YAu2Ga2 (I4/mmm), neutral Au interstitial, 25-atom cell; DFT-PBEsol; density of states within about 0.4 eV of the Fermi energy: 0.379 states/eV per atom
Zr6FeSn2 (P-62m); DFT-r2SCAN; density of states within about 0.4 eV of the Fermi energy: 0.982 states/eV per atom
La6Al7 (R-3m); DFT (LDA); density of states within about 0.4 eV of the Fermi energy: 0.679 states/eV per atom
NbMoSe2Te2 (P-6m2); rev-vdW-DF2; density of states within about 0.4 eV of the Fermi energy: 0.613 states/eV per atom
Zr3RhCu2Al3 (P31m), V_Zr×, calculated in a cell of 27 atoms; mTASK; density of states within about 0.4 eV of the Fermi energy: 0.601 states/eV per atom
ordered Ta0.75Nb0.25Ru (P4/mmm), Ni_Ru (site 1 of 4), 6.25% Ni doping; DFT-r2SCAN; density of states within about 0.4 eV of the Fermi energy: 0.770 states/eV per atom
Hf7ZrN8 (P-1); HISS; density of states within about 0.4 eV of the Fermi energy: 0.263 states/eV per atom
tetragonal YC2 (I4/mmm), O substituting for C, 1 in 16; DFT-r2SCAN; density of states within about 0.4 eV of the Fermi energy: 0.250 states/eV per atom
Au7AgIn2Sb2 (I4/mmm), P_Sb, 1 of 4 replaced; DFT-r2SCAN; density of states within about 0.4 eV of the Fermi energy: 0.379 states/eV per atom
Mn2AlSi (P4/mmm), Ga_Si, 1 of 8 replaced; DFT-PBEsol; density of states within about 0.4 eV of the Fermi energy: 0.898 states/eV per atom; degree of spin polarisation around E_F: -61.80 %; total magnetic moment per cell: 21.11 μ_B; maximum local spin moment: 1.378 μ_B
Hf5MoSi4 (P4/m), neutral Mo interstitial, 30-atom cell; optB88-vdW; density of states within about 0.4 eV of the Fermi energy: 0.474 states/eV per atom
CaCu2AsSb (P3m1); DFT-PBEsol; density of states within about 0.4 eV of the Fermi energy: 0.453 states/eV per atom
ordered MoReS2.5Te1.5 (Pm), V_Te× (site 1 of 3), calculated in a cell of 48 atoms; optB88-vdW (remark: doubtful: the cells may differ in a second way, such as a distortion that only some of them made, so their differences needn't come from the stated change); density of states within about 0.4 eV of the Fermi energy: 0.392 states/eV per atom
HfV3Ga2N2 (P3m1); DFT-PBEsol; density of states within about 0.4 eV of the Fermi energy: 0.672 states/eV per atom
Nb10Ga6C (P-31m); DFT-PBEsol; density of states within about 0.4 eV of the Fermi energy: 0.557 states/eV per atom
Ag3SeF2 (Immm), neutral Se vacancy, 30-atom cell; DFT-r2SCAN; density of states within about 0.4 eV of the Fermi energy: 0.203 states/eV per atom
Mo3IrPtAl3 (R3); DFT-PBEsol; density of states within about 0.4 eV of the Fermi energy: 0.820 states/eV per atom
BaPtZn (P63/mmc); DFT-HSE06 (remark: doubtful); density of states within about 0.4 eV of the Fermi energy: 0.321 states/eV per atom
Al4NAs3 (C2), H_i×, calculated in a cell of 48 atoms; DFT-PBEsol; density of states within about 0.4 eV of the Fermi energy: 0.151 states/eV per atom
LaMo2Si2C (P4/mmm); DFT-r2SCAN; density of states within about 0.4 eV of the Fermi energy: 0.470 states/eV per atom
W2Mo3AlN6 (P3m1); DFT-HSE06; density of states within about 0.4 eV of the Fermi energy: 0.453 states/eV per atom
LaYRu2Pb2Si2 (P-1); DFT-PBEsol; density of states within about 0.4 eV of the Fermi energy: 0.427 states/eV per atom; enthalpy of mixing ΔH_mix from the P21/m end members LaRuPbSi and YRuPbSi: 6.308 meV/atom
ordered LuSe0.75S0.25 (Pm-3m); DFT-PBEsol; density of states within about 0.4 eV of the Fermi energy: 0.415 states/eV per atom; maximum phonon frequency at Γ (simulation cell): 239.5 cm⁻¹; enthalpy of mixing ΔH_mix from the Fm-3m end members LuS and LuSe: 20.81 meV/atom
TiV3C2Ge2 (P3m1); optB88-vdW; density of states within about 0.4 eV of the Fermi energy: 0.610 states/eV per atom
Zr3Pt4 (R-3), Pd_Pt (site 1 of 3), 1 of 16 replaced; AM05; density of states within about 0.4 eV of the Fermi energy: 0.664 states/eV per atom
FePt3Ni2 (Cmmm), Ni_Pt× (next to 2 Fe, 6 Ni and 4 Pt), calculated in a cell of 36 atoms; DFT-r2SCAN; density of states within about 0.4 eV of the Fermi energy: 0.787 states/eV per atom; degree of spin polarisation around E_F: -59.53 %; total magnetic moment per cell: 38.36 μ_B; maximum local spin moment: 3.437 μ_B
WFePd6 (P4/mmm), V_W×, calculated in a cell of 32 atoms; vdW-DF2; density of states within about 0.4 eV of the Fermi energy: 0.881 states/eV per atom; degree of spin polarisation around E_F: -39.25 %; total magnetic moment per cell: 16.97 μ_B; maximum local spin moment: 3.211 μ_B
La3TiAlS7 (P63), Se_S (site 3 of 3), 1 of 14 replaced; DFT-HSE06 (remark: doubtful: the cells may be in different spin or electronic states, so their differences needn't come from the stated change); density of states within about 0.4 eV of the Fermi energy: 0.006 states/eV per atom
Ta6CuPd3 (Amm2); DFT-PBEsol (remark: doubtful: it relaxed to a cell whose proportions differ from the given one's by over 8%); density of states within about 0.4 eV of the Fermi energy: 0.703 states/eV per atom; enthalpy of mixing ΔH_mix from the I4/mmm end members Ta3Pd2 and Ta3Cu2: -12.62 meV/atom
L10 AuCu (P4/mmm), Mo_Cu, 1 of 16 replaced; vdW-DF2; density of states within about 0.4 eV of the Fermi energy: 0.389 states/eV per atom
CaAu4Ag2 (I4/mmm), Ag_i×, calculated in a cell of 28 atoms; TM; density of states within about 0.4 eV of the Fermi energy: 0.305 states/eV per atom
Y6ZnTe3S2 (C2/m), neutral Te-on-Y antisite (site 2 of 2), 36-atom cell; r2SCAN+rVV10+SOC; density of states within about 0.4 eV of the Fermi energy: 0.368 states/eV per atom